W3NbSe2Te6 (Pm) was studied in PBE+D3(BJ), where its avg. NN distance at the Nb site (8 neighbors) equals 2.780 Å.